Zr2TiFe3 (R-3m) by PET-OMat-S (machine-learned potential) -> lowest q = 0 optical phonon frequency ν_opt (minus sign if imaginary) 126.8 1/cm
Hf4S5Te3 (Pm), -0.8% axial strain in the [100] direction by r²SCAN+D3(BJ) -> lowest q = 0 optical phonon frequency ν_opt (minus sign if imaginary) 17.34 1/cm